Computed values

At the LDA level, a (001) film of Ni5GeAs2 (about 11 Å thick (on the ordered crystal's own axes), with Sb for the outermost As) shows a vacuum work function of 4.65 eV.
According to PBEsol, a thin (100)-oriented layer of YScGa (about 8 Å thick, orientation given in the ordered crystal's axes, with aluminum in place of the outermost gallium) has a vacuum work function of 4.06 eV.
According to MS-B86bl, a MoPd3(11-20) slab (space group R-3m) (t_film = 8.2 Å) has a vacuum work function of 4.38 eV.
According to PBEsol, the (110) surface of V2MoFe (space group Fm-3m) (8.3 Å film) has a vacuum work function of 4.79 eV.
At the PBEsol level, a PtPdTeSe3(010) slab (space group Pc) (t_film = 6.0 Å) shows a vacuum work function of 4.59 eV.
According to PBEsol, a thin (001)-oriented layer of NiCu (thickness of about 12 Å, with substitution of the outermost Cu by Mn) has a vacuum work function of 4.58 eV.
At the WC level, a Ca6ZnAl(100) slab (space group I4/mmm) (t_film = 7.9 Å) shows a vacuum work function of 2.01 eV.
According to N12, a USi3(111) slab (space group Pm-3m) (t_film = 11.5 Å) has a vacuum work function of 3.53 eV.
At the HSEsol level, a Sr2Au2Al(100) slab (space group Fdd2) (t_film = 8.1 Å) shows a vacuum work function of 2.95 eV.
According to r2SCAN, the (110) surface of CoPt4 (space group I4/m) (8.6 Å film) has a vacuum work function of 5.28 eV.
At the r2SCAN level, a BeSiSb2(110) slab (space group I-42d) (t_film = 6.1 Å) (remark: doubtful) shows a vacuum work function of 5.15 eV.
According to N12, the (100) surface of Ti6RuFe (space group I4/mmm) (10.6 Å film) has a vacuum work function of 3.82 eV.
At the LDA level, the (110) surface of Y4NbN5 (space group I4) (10.6 Å film) shows a vacuum work function of 0.99 eV.
At the LDA level, an orthorhombic RuB2(110) slab (t_film = 4.9 Å) shows a vacuum work function of 5.53 eV.
According to BEEF-vdW, a Pt6Ni5Al(100) slab (space group C2/m) (t_film = 19.4 Å) has a vacuum work function of 5.43 eV.
According to PBEsol, a Ni3Sn-type UPt3(0001) slab (t_film = 5.0 Å) has a vacuum work function of 4.58 eV.
According to HSE06, a Co3Ga2Al(110) slab (space group P4/mmm) (t_film = 8.0 Å) has a vacuum work function of 4.76 eV.
At the LDA level, a thin (111)-oriented layer of V (thickness of about 8 Å, with substitution of the outermost V by Ti) (remark: doubtful) shows a vacuum work function of 3.29 eV.
At the HSEsol level, a Mg4Cu2Zn(0001) slab (space group R-3m) (t_film = 21.1 Å) shows a vacuum work function of 3.33 eV.
According to HSE06, a thin (110)-oriented layer of Mg4AgIn5 (around 9 Å in thickness) has a vacuum work function of 4.02 eV.
According to LDA, a Mn(0001) slab (space group P6_3/mmc) (t_film = 9.9 Å) has a vacuum work function of 5.39 eV. In experiments on Mn (I-43m), the work function is 4.1 eV (photoelectric).
At the PBEsol level, a Ti3Ir2In3(10-10) slab (space group P-62m) (t_film = 12.6 Å) shows a vacuum work function of 4.23 eV.
According to HSE06, the (001) surface of YIr4Ga6 (space group I-42m) (13.8 Å film) has a vacuum work function of 4.45 eV.
According to PBEsol, a (110) film of Sc2PtPd (about 9 Å thick, with Li for the outermost Pd) has a vacuum work function of 3.64 eV.